At the transition-state theory on r2SCAN+rVV10 (no better than guessing on published processes) level, the initial uptake of methylsilane with no inhibitor on bare Si(100), with buckled dimers (p(2×2)) versus methylated amorphous SiO2 (a model of SiOCH), with 2.8 Si-CH3 and 1.4 OH per nm² (P_prec = 10 Pa) (remark: this method missed its lab check on sticking probabilities; first steps on ideal surfaces, not a film's selectivity; one patch of a glass that a learned potential made; the slab may have a lower form; this approach missed its lab check on selectivity; uptake on bare Si may be too low) shows a log₁₀ of the uptake rate on bare Si relative to that on SiOCH (T = 400 °C) of 11.1 and a log₁₀ of the uptake rate on bare Si relative to that on SiOCH (T = 500 °C) of 9.6.